Calculated properties

* bare ruthenium (0001) facet, etch step ClF3(g) → Cl (on 3 Ru) + F (on 2 Ru) + 2 F (each on 3 Ru) (ClF3 breaking its Cl-F bond), periodic surface cell, 1.01 nm² in area: rev-vdW-DF2//r2SCAN+rVV10 (remark: not checked against measurements) reaction energy from the separated reactants to the product -9.14 eV
* Langmuir–Hinshelwood step Zn(C₂H₅)₂* + MoOF₄* → Zn(C₂H₅)₂F* + MoOF₃* on Mo(110): optB88-vdW//rev-vdW-DF2 (remark: this method puts whole depositions too far uphill; a bond is so stretched that an adsorbate may be little more than its pieces) ΔE of reaction with adsorbates at infinite separation -0.36 eV